First-principles data

| Compound | Symmetry | Case | Method | Remark | Substitution energy [eV] |
|---|---|---|---|---|---|
| B4 Cr1 Fe2 Mg1 | Pmmm | boron-site nitrogen (N_B) (3-fold site), 1-in-16 replacement | r²SCAN+rVV10 | doubtful: the run may have ended in a false, metastable or unconverged electronic or spin state | 3.31 |
| ordered SrHf0.75Zr0.25O3 | P-1 | oxygen-site arsenic (As_O) (site 6 of 6), 1-in-24 replacement | r²SCAN+D3(BJ) | doubtful: it includes the strain energy of another functional's geometry | 8.57 |